First-principles data

With DFT (PBEsol), we obtain for the band of the bend of SiH bonded to three Si (2 modes per cell) at the reacting site after the step N-H* + SiMe3(NMe2) → N-SiMe3* + HNMe2 on Si(100)-(2×1), with one NH2 and one H on each dimer, and every NH2 on the same side of the row (1.2 nm² cell) (remark: the product may have lower forms) a harmonic band position averaged over modes with intensities as weights of 580 1/cm.